Calculated properties

## alpha-GaN, Ga-site Ca neighboring N-site P, net spin 1 μB at charge +2 and 0 μB at charge +1, in a metastable form at charge +2
HSE06 + one-dimensional multiphonon theory results
remark: it has rearranged away from the named sites; one charge is never the lowest (negative U); such values missed their lab check badly, and real capture can be far faster
direct multiphonon hole capture cross-section at 300 K, charge state +1: 1.7e-19 cm²
direct multiphonon hole capture cross-section at 150 K, charge state +1: 1.9e-21 cm²
direct multiphonon hole capture cross-section at 450 K, charge state +1: 1.2e-18 cm²
Cp (300 K, direct multiphonon capture, defect charge q = +1 before capture): 1.7e-12 cm³/s
local Arrhenius activation energy of the cross-section for capturing a hole at charge +1, near 300 K: 0.14 eV

## 3C-SiC in F-43m, No. 216, vacant C site, net spin 0 μB at charge +2 and 1 μB at charge +1
DD-r²SCAN + one-dimensional multiphonon theory with HSE06 coupling results
remark: from an extrapolated curve; other routes probably dominate; such values missed their lab check badly, and real capture can be far faster
direct multiphonon electron capture cross-section at 300 K, charge state +2: 1.3e-18 cm²

## baddeleyite-type HfO2, Hf-site Lu neighboring Hf-site Lu, net spin 1 μB at charge -1 and 0 μB at charge -2, in a metastable form at charge -1
DD-r²SCAN + one-dimensional multiphonon theory with HSE06 coupling results
remark: one charge is never the lowest (negative U); the pair isn't bound at some charges; the carrier changes its orbital on the way; the host also self-traps holes; from an extrapolated curve; near or past the s-wave limit, so it only shows fast capture; such values missed their lab check badly, and real capture can be far faster
direct multiphonon hole capture cross-section at 300 K, charge state -2: 6.7e-12 cm²